First-principles data

At the DFT (PBEsol) level, CdZnS2 (P-4m2) shows an electron effective mass of 0.14 mₑ.

At the DFT (PBEsol) level, Zr$_{2}$GeSiO$_{8}$ (I$\bar{4}$) shows an electron effective mass of 1.79 mₑ.

At the DFT (PBEsol) level, CsLuSeS (P2$_{1}$/m) (2/2 superlattice) (remark: doubtful) shows an electron effective mass of 0.42 mₑ.

According to mBJ, CdHg$_{2}$Zn$_{3}$Se$_{3}$S$_{3}$ (Cm) (1/1 superlattice) has an electron effective mass of 0.17 mₑ.